Computed values

We ran r2SCAN+rVV10 on a surface O atom (bonded to 2 Al, and to Al of the adsorbate; 0.1 Å below the adsorbate-free surface's top heavy atom; one of 2 alike) beside the adsorbed product of the step O-H* + O-AlMe(OiPr)* → (O)2Al(OiPr)* + CH4 (earlier: AlMe2(OiPr) monomer binds at O-H and loses Me as CH4) on hydroxylated α-Al₂O₃ (0001) facet with bridge-bonded OH at a surface concentration of 15.3/nm² (adsorbate coverage of 0.73 per nm²) (remark: the product may have lower forms) and found that its minimum O–Al bond length is 1.78 Å, its d_max(O–Al) is 1.87 Å and its bond length between surface O and adsorbate Al is 1.72 Å.